formula	space group	system	method	computed band gap [eV]	measured
cubic Au4 Ga3 Hf4 In1	P-43m	P = 1 GPa	HSE06	0.8	-
HfGeO4	Cmmm	+3% biaxial strain in the (001) plane, other dimensions held	evGW0@r2SCAN	3.6	-
orthorhombic As1 Cu1 S1	Pmn2_1	-	HSE03+SOC	0.0	-
Ru2CoAl4	R-3m	-2% uniaxial strain along [11-20]	HSE06	0.0	-
TaMoZnPt	Pmmm	-	HSE06	0.0	-
tetragonal Ni3 P4 Y2	P-4m2	-	LDA	0.0	-
orthorhombic Be1 C4 Mg1	Cmmm	-	LDA	1.8	-
cubic Pt (platinum)	Fm-3m	biaxially strained by +1% in the (110) plane	r2SCAN	0.0	unstrained Pt (Fm-3m): band gap 0 eV (a metal, no gap)